ordered Sn₀.₅Ge₀.₅O₂ (I4₁md)
functional: r2SCAN
nearest neighbours (Ge–O): 1.87 Å
nearest neighbours (Sn–O): 2.02 Å

Ti₃AlN (Pm3̄m), neutral Ti vacancy defect, titanium-rich environment
functional: r2SCAN
unrelaxed formation energy: 2.00 eV
change of net moment: 0.0 μB

β-MnNi, Cu in dilute solid solution
functional: r2SCAN
remark: it replaces Ni
heat of solution at saturation: 0.14 eV
change of volume: 0.8 Å³ per solute atom

CaYRh₂Ga(001) slab (Imm2), Y termination above Rh₂Ga
functional: r2SCAN
work function: 2.46 eV

TlSbP2S6 (P21), F on S's site, site 2a at 0.09 0.7 0.23
functional: r²SCAN+rVV10 with HSE06 band edges
transition level above valence band (+1/-1): 1.59 eV
transition level below conduction band (+1/-1): 1.04 eV

TiCrAlC (P6₃/mmc), random solid solution
functional: r2SCAN
mean nearest neighbour distances (Ti–C): 2.08 Å
mean nearest neighbour distances (Cr–C): 2.01 Å

beta-NaFeO2-type ZnGeN₂, neutral Ge vacancy defect, germanium-rich environment
functional: r2SCAN
remark: ends as N on Ge's site beside a vacancy of N
change of net moment: 0.0 μB

Ga₀.₁₀₉Al₀.₈₉₁As (F4̄3m), random solid solution
functional: r2SCAN
formation energy: -0.61 eV/atom

Ba₆Si₂O(101̄) slab (P2₁/c), Ba termination above Ba and Ba
functional: r2SCAN
tensile surface stress averaged over directions: 1.0 N/m

SrBi₃(100) slab (Pm3̄m), a half layer of Bi termination above SrBi
functional: r²SCAN+rVV10
surface energy: 0.58 J/m2

hexagonal Y2O2S (P-3m1), interstitial Y
functional: r²SCAN with HSE06 band edges
transition level above valence band (+3/+2): 2.44 eV
transition level below conduction band (+3/+2): 1.70 eV
transition level above valence band (+2/+1): 2.71 eV
transition level below conduction band (+2/+1): 1.43 eV
transition level above valence band (+1/0): 3.71 eV
transition level below conduction band (+1/0): 0.43 eV

Fe₀.₄₉₂Pt₀.₅₀₈ (Fm3̄m), random solid solution
functional: r2SCAN
mean nearest neighbour distances (Fe–Fe): 2.70 Å
mean nearest neighbour distances (Fe–Pt): 2.69 Å
mean nearest neighbour distances (Pt–Pt): 2.76 Å